Computed values

An In atom (bonded to 6 O; 3.11 Å from the defect) at interstitial H (charge -1; as H on metal; nearest metals Zn at 1.8 Å, In at 1.9 Å, Zn at 2.5 Å, Ga at 2.8 Å and In at 3.1 Å) in low-density a-InGaZnO4 (ρ = 5.53 g/cm³) was studied in r²SCAN (remark: not checked against measurements; a learned potential made the glass; usually not the lowest form at this charge; without the cell's charged background, about 0.2 eV higher per unit of positive charge; with the core hole its sign may differ), where its initial-state In 1s binding-energy shift (relative to its element's mean in the defect-free film) equals -0.17 eV and its initial-state In 1s binding-energy shift (relative to the same atom without the defect) equals -0.06 eV.